Calculated properties

the gas-phase reaction TeMe(nPr) → TeMe + nPr / a collision-limit estimate on PBE0-D3(BJ) (remark: not checked against measurements; spin-orbit coupling is treated only roughly) / log10 of an upper bound on the high-pressure rate constant in s⁻¹ (200 °C): -4.2 / log10 of an upper bound on the high-pressure rate constant in s⁻¹ (300 °C): -0.2 / log10 of an upper bound on the high-pressure rate constant in s⁻¹ (400 °C): 2.6
gas-phase reaction Cu(guan) → Cu + guan, guan: N,N'-diisopropyl-2-dimethylamidoguanidinato / a collision-limit estimate on r2SCAN-D4//PBE0-D3(BJ) (remark: not checked against measurements) / log10 of an upper bound on the high-pressure rate constant in s⁻¹ (200 °C): -11.0 / log10 of an upper bound on the high-pressure rate constant in s⁻¹ (300 °C): -6.1 / log10 of an upper bound on the high-pressure rate constant in s⁻¹ (400 °C): -2.7
the gas-phase reaction Ta(NMe2)2 → Ta(NMe2) + NMe2 / a collision-limit estimate on ωB97M(2)//PBE0-D3(BJ) (remark: not checked against measurements) / log10 of an upper bound on the high-pressure rate constant in s⁻¹ (200 °C): -26.0 / log10 of an upper bound on the high-pressure rate constant in s⁻¹ (300 °C): -18.1 / log10 of an upper bound on the high-pressure rate constant in s⁻¹ (400 °C): -12.5
gas-phase reaction SnH3(OiPr) → SnH2(OiPr) + H / a collision-limit estimate on ωB97M(2)//PBE0-D3(BJ) (remark: not checked against measurements) / log10 of an upper bound on the high-pressure rate constant in s⁻¹ (200 °C): -17.5 / log10 of an upper bound on the high-pressure rate constant in s⁻¹ (300 °C): -11.5 / log10 of an upper bound on the high-pressure rate constant in s⁻¹ (400 °C): -7.3